First-principles data

We ran LAK on r2SCAN geometries on an O atom (bonded to 1 In, 1 Ga and 1 Zn at 1.83 to 2.06 Å) in InGaZnO4 with an amorphous structure (defect-free, quenched sample 6) (remark: such values missed their lab check; a learned potential made the glass; the sign means little, as η is near 1) and found that its C_Q (e²qQ/h) of ¹⁷O is 5.13 MHz.